Calculated properties

r2SCAN run on rhodium zinc germanide (Rh₂ZnGe) (#225) finished: B0 = 208 GPa